Simulation summary

Calculations on the reaction Mo(cht)(CO)2* + H2 → MoH(cht)(CO)2* + H* (with that H on an atom that held the fragment) on Mo(cht)(CO)2* on a-Si3N4 (4.3 NH2 and 4.3 NH per nm²), formed via Mo(cht)(CO)3 → Mo(cht)(CO)2* + CO (1.16 nm² cell, gas at 10 Pa) with transition-state theory on HSE06-D3(BJ)//r2SCAN+rVV10 (remark: not checked against measurements; a lower path may exist; its edge-sharing tetrahedra may be unusually reactive; one patch of a glass that a learned potential made; the adsorbed and transition states count from slightly different forms of the surface; the reference surface relaxed to a lower form; the slab has a lower form; with estimated vibrations) yield a base-10 logarithm of the unimolecular rate constant from the adsorbed state in s⁻¹ at 250 °C of 1.0.